Simulation summary

r²SCAN run on SiC (F-43m), interstitial B at the Si core of the 90° Shockley partial, Burgers vector 1/6⟨112⟩, line along ⟨110⟩, glide plane (111), core structure: glide set, with the double-period reconstruction, one defect per 12.3 Å of line finished: distance from B to its nearest atom (at the core, charge +1) = 1.50 Å, Löwdin charge of B (at the core, charge +1) = -0.37 e, distance of its best site from the core's centre (charge +1) = 0.4 Å, excess Voronoi volume of its best site in the clean core (charge +1) = 7.6 %
RPBE//r2SCAN+rVV10 run on fluorinated MgO(111), with 13.1 F per nm², reaction Mg* + 2 F* + 2 Al(CH3)3(g) → Mg vacancy + Mg(CH3)2(g) + 2 AlF(CH3)2(g) at a top Mg atom (originally bonded to 3 O and 3 F), 1.22 nm² surface cell (remark: r2SCAN+rVV10 missed its lab check on which materials etch) finished: overall reaction energy per atom removed = 5.02 eV
PBEsol ΔSCF on r2SCAN+rVV10 geometries run on bare Ta(110), surface Ta atom (bonded to H and 10 Ta, and to 2 Si of the adsorbate; 0.1 Å above the adsorbate-free surface's top heavy atom) beside reacted Si2H6 (split into H2Si2 (on Ta) and 4 × H (on Ta)), coverage 0.81 per nm² (remark: its lab check passed, but had no case like this; other products may be lower) finished: core-level Ta 4f7/2 binding energy (from the Fermi level, calibrated to one measured line) = 21.91 eV, core-level Ta 4f7/2 binding-energy shift (relative to the substrate's own line) = 0.34 eV
HSE run on Al8SbAs7 (No. 216), Cu interstitial, ordered structure, atoms exchanged with the bulk elements (remark: a lower state may be missing; not checked against measurements) finished: formation energy with Fermi level in mid gap = 1.00 eV, most stable charge with Fermi level in mid gap = 1 e, formation energy with Fermi level at valence band top (charge +1) = 0.17 eV
LDA run on scandium and hydrogen co-doped monoclinic Hf0.5Zr0.5O2 (P21/c) with cation-site and anion-site dopant fractions of 6.25% and 3.12% respectively, unstressed, disorder represented by a single Hf15Zr15Sc2O62H2 quasirandom cell (remark: not checked against measurements) finished: mean optical permittivity = 5.13
r2SCAN with a full core hole run on a-InGaZnO (In:Ga:Zn = 1:1:4), O atom (neighbours Ga at 1.87 Å (which has 4 O), Zn at 2.00 Å (4 O), Zn at 2.07 Å (4 O), Zn at 2.15 Å (4 O); 3.15 Å from the defect) at an O vacancy (charge +2; the missing O was bonded to 1 In, 1 Ga and 2 Zn; nearest metals Zn at 2.6 Å, In at 2.6 Å, Ga at 2.7 Å, Zn at 2.8 Å and Ga at 3.2 Å), broadening of 1 eV, energy axis shifted so the ZnO peak matches experiment (remark: such values missed their lab check; a learned potential made the glass) finished: onset of the O K-edge absorption (where the cross-section reaches 0.25 Mb) = 532.30 eV, centroid of the O K-edge absorption (over 528 to 548 eV) = 538.35 eV, peak energy of the O K-edge absorption (1st of 3 peaks) = 533.8 eV, peak energy of the O K-edge absorption (2nd of 3 peaks) = 536.5 eV, peak energy of the O K-edge absorption (3rd of 3 peaks) = 544.3 eV
r2SCAN molecular dynamics run on initially bare wurtzite ZnO(10-10), then modified (O replaced by 2 F: 6.0 per nm²), recoil ejection of ZnF from the surface, kick along the outward normal to the group ZnF as a whole with ligands that it shared with its neighbours, which has 1 Zn-O, 2 Zn-F and 1 F-Zn bonds to the surface and whose Zn lies 0.75 Å below the highest atom, 1.34 nm² cell at 0 K, one trajectory after a recoil of 12.09 eV, the departing fragment being the kicked atoms with any ligands that hung on them, less any that have broken away (remark: may be off, as the trajectory didn't conserve energy well) finished: greatest force pulling the departing fragment back = 4.01 eV/Å, rise of the departing fragment at the greatest force = 2.73 Å
HSE run on substitutional fluorine impurity (F_O) in an amorphous oxide of In and Zn in the atomic ratio 2:1, on a fourfold-coordinated O site with Zn (1.96, 2.04 Å) and In (2.13, 2.20 Å) neighbors in the defect-free host (remark: a learned potential made the glass; not checked against measurements; one site in one model) finished: Fermi level, counted upwards from the conduction band minimum, at which the ion takes two electrons and parts into a neutral O vacancy and a distant ion (charge +1) = 0.82 eV
LAK on r2SCAN geometries run on a-InGaZnO (In:Ga:Zn = 3:2:1), nearest metal to an H on metal at interstitial H (charge -1) (remark: such values missed their lab check; a learned potential made the glass; some sites include a lasting rearrangement of the glass; most sites probably have a lower form) finished: size of the quadrupole coupling C_Q of ⁷¹Ga (highest of 9 sites where that is Ga) = 29.7 MHz, scatter (1σ) of the size of the quadrupole coupling C_Q of ⁷¹Ga (over 9 sites where that is Ga) = 5.8 MHz, size of the quadrupole coupling C_Q of ⁷¹Ga (mean over the 3 sites where it's bonded to 3 O and 1 H) = 20.4 MHz, size of the quadrupole coupling C_Q of ⁷¹Ga (mean over the 4 sites where it's bonded to 4 O and 1 H) = 19.8 MHz
HSE06 ΔSCF on r2SCAN geometries run on a-InGaZnO (In:Ga:Zn = 1:3:6), O atom (neighbours Ga at 1.82 Å (which has 4 O), Zn at 1.98 Å (4 O), In at 2.06 Å (4 O)), no defects, quench #7 (remark: not checked against measurements; a learned potential made the glass) finished: core-level O 1s binding-energy shift (relative to its element's mean in the defect-free film) = 0.24 eV
r2SCAN+rVV10 run on Ge(100)-(2×1) with each dimer carrying OH on one atom and H on the other, OH always on the same side of the row, reaction O-H* + SiH(NMe2)3 → O-SiH(NMe2)2* + HNMe2 (first ligand exchange), 1.28 nm² surface cell finished: zero-point correction to the activation barrier (from the adsorbed state) = 0.03 eV, zero-point correction to the transition-state energy (relative to the separated reactants) = 0.06 eV, zero-point correction to the adsorption energy before reaction = 0.03 eV, zero-point correction to the reaction energy (from the separated reactants to the separated products) = 0.01 eV
r2SCAN on HSE06 geometries run on alpha-quartz silicon(IV) oxide, defect pair of a Hf-for-Si substitution and a Hf-for-Si substitution, charge -1, spin 1/2, about C1 symmetry, nucleus: O with 2 Hf at 1.93 to 1.97 Å, 1.97 Å from the atom with the most spin finished: net spin on the atom (in its Voronoi cell) = 0.090 electrons
DD-PBE0 on HSE06 geometries run on rutile tin(IV) oxide, Bi-for-Sn substitution, charge 0, spin 1/2, about D2h symmetry, nucleus: Sn with 6 O at 2.05 to 2.08 Å, 3.25 Å from the atom with the most spin, mean of 2 alike (remark: the isotropic part lacks core polarization) finished: isotropic ¹¹⁹Sn hyperfine coupling a = -145 MHz, axial ¹¹⁹Sn hyperfine coupling b (A∥ = a + 2b) = 0.93 MHz
HSE06 (partly with r2SCAN force constants) + T-matrix and Boltzmann transport run on cubic indium monoarsenide (No. 216), Gd-for-In substitution, charge-neutral (remark: the same calculation in r2SCAN missed its lab check) finished: threshold defect concentration (lowering the lattice thermal conductivity at 300 K by 10%) = 4.2e+18 cm⁻³, threshold defect concentration (lowering the lattice thermal conductivity at 300 K by 50%) = 1e+20 cm⁻³
r2SCAN with HSE06 band edges run on Ga3AlP4 (No. 215), Ni interstitial, ordered alloy, at the chemical-potential limit that minimizes the defect formation energy, μ_Ni = -0.47 eV referenced to the element (remark: a lower state may be missing; not checked against measurements) finished: formation energy with Fermi level at valence band top (charge +2) = 1.25 eV, formation energy with Fermi level at valence band top (charge +1) = 1.22 eV, formation energy with Fermi level at valence band top (charge 0) = 1.80 eV, formation energy with Fermi level at valence band top (charge -2) = 7.13 eV, formation energy with Fermi level in mid gap = 1.80 eV
HSE06 ΔSCF on r2SCAN geometries run on amorphous In-Zn-O with In:Zn = 1:2, O atom (neighbours Zn at 1.96 Å (which has 4 O), Zn at 1.99 Å (4 O), Zn at 1.99 Å (5 O), In at 2.19 Å (4 O); 2.51 Å from the defect) at an O vacancy with one H 2.9 Å away (charge -1; as H on metal; the missing O was bonded to 1 In and 3 Zn; the metals nearest to the vacant site are Zn at 1.5 Å, Zn at 1.6 Å, Zn at 1.9 Å, In at 2.7 Å and In at 2.9 Å) (remark: not checked against measurements; a learned potential made the glass; metals trap two of the electrons, and in HSE06 such forms are almost never as stable as charge +1; without the cell's charged background, about 0.2 eV higher per unit of positive charge) finished: core-level O 1s binding-energy shift (relative to its element's mean in the defect-free film) = -0.07 eV
LAK on r2SCAN geometries run on Pmc21 MgZnO2 doped with 1.3×10^21 cm^-3 Ga on Mg sites (6.25% substitution), ordered alloy supercell, periodic charge-neutral doping, pristine r2SCAN lattice constants, SOC not included (remark: not checked against measurements) finished: number of free electrons per dopant = 1
DD-PBE0 on HSE06 geometries run on wurtzite GaN (P63mc), N on Ga's site, charge -2, spin 1, about C1 symmetry, nucleus: N with 1 N at 1.27 Å and 1 Ga at 1.91 Å, part of the defect and with the most spin (remark: the state is in doubt; the ground state is unsure) finished: isotropic ¹⁴N hyperfine coupling a = 33.0 MHz, axial ¹⁴N hyperfine coupling b (A∥ = a + 2b) = -14.6 MHz, quadrupole coupling eQVzz/h of ¹⁴N = -0.66 MHz, net spin on the atom (in its Voronoi cell) = 1.029 electrons
RPBE//r2SCAN+rVV10 run on hydroxylated α-Al2O3(1-102), with 4.1 terminal OH and 4.1 bridging OH per nm², after adsorbing 4.9 HCl per nm², reaction HCl(g) → HCl(surface, split or whole), 1.22 nm² surface cell (remark: not checked against measurements; the starting surface has a lower form) finished: mean reaction energy (from zero up to this coverage) = -0.93 eV, mean reaction energy (from 3.3 per nm² up to this coverage) = -0.31 eV
optB88-vdW//rev-vdW-DF2 run on Si2Cl6(ad) → 2 SiCl3(ad) on Si-terminated Mo3Si(110), precovered with 5.9 Br per nm², surface cell area 1.35 nm² (remark: the same calculation in rev-vdW-DF2 missed its lab check on clean surfaces' barriers; the layer rearranges into a higher form than its reference, and a lower one may exist; a lower path may have been missed; further bonds break past the saddle) finished: activation barrier from the adsorbed reactant = 2.36 eV, energy of the transition state relative to the gas-phase reactant = 1.77 eV
HSE06-D3(BJ)//r2SCAN+rVV10 run on amorphous HfOF2, reaction Hf* + 4 F* + 2 HI(g) → Hf vacancy + HfF2I2(g) + 2 HF(g) at a top Hf atom (originally bonded to 6 F), 1.39 nm² cell (remark: r2SCAN+rVV10 missed its lab check on which materials etch; one site of one small amorphous model) finished: overall reaction energy per atom removed = 2.99 eV
HSE run on interstitial H in amorphous In-Sn oxide (In:Sn = 9:1), mean over 3 sites with 1 In + 1 Sn around the site, Fermi level at the conduction band minimum, against ½H2 (remark: a learned potential made the glass; not checked against measurements) finished: formation energy (charge -1, counting only the hydride at -1) = 1.66 eV
transition-state theory on RPBE run on Re/Al(111) (single adatom) (remark: the same calculation in r2SCAN+rVV10 missed its lab check on barriers; the adatom is metastable, as it's lower once it enters or rearranges the surface; functionals disagree on its spin; the prefactor is assumed, and may be tenfold off; only a scale, as the barrier is under 3 kT) finished: rate per path of exchange with a surface atom (100 °C) = 4.7e+11 s⁻¹, rate per path of exchange with a surface atom (250 °C) = 1.5e+12 s⁻¹, rate per path of exchange with a surface atom (400 °C) = 3e+12 s⁻¹
r2SCAN+rVV10 run on initially bare monoclinic WO3 (001) surface after exchanging 2.8 O nm⁻² for 2 Br apiece, reaction O(surface) + Br2(g) → 2 Br(surface) + 1/2 O2(g), 1.08 nm² surface cell (remark: not checked against measurements) finished: mean reaction energy (from zero up to this coverage) = 0.66 eV